| formula | symmetry | case | theory | remark | E − E(Amm2 ordering) [meV atom⁻¹] |
|---|---|---|---|---|---|
| CoNi2B3 | C2/m | - | LDA | doubtful: it includes the strain energy of another functional's geometry | -1.969 |
| TaNb2N3 | Cmcm, no. 63 | ordering with Cmcm symmetry, 44% of pairs unlike | LDA | doubtful: it includes the strain energy of another functional's geometry | -0.373 |
| BST 50/50 | P4/mmm, no. 123 | - | GGA-PBEsol | doubtful: the cells may differ in a second way, such as a distortion that only some of them made, so their differences needn't come from the stated change | 4.264 |
| WMoS3O | Imm2, no. 44 | - | CHGNet 0.3.0 (machine-learned potential) | doubtful: the cells may differ in a second way, such as a distortion that only some of them made, so their differences needn't come from the stated change | -3.441 |
| BAl3As4 | Amm2, no. 38 | Imm2 ordered phase | PET-OMat-S (machine-learned potential) | - | 0.343 |
| ordered AlP0.75As0.25 | Pm, no. 6 | - | GGA-PBEsol | - | -0.619 |
| KLaTi2O6 | Fm-3m, no. 225 | - | PBE0 | doubtful: it includes the strain energy of another functional's geometry | 61.88 |
| TaNbB2 | P21/m | P21/m order with 40% unlike pairs | GGA-PBE | doubtful: it includes the strain energy of another functional's geometry | -0.520 |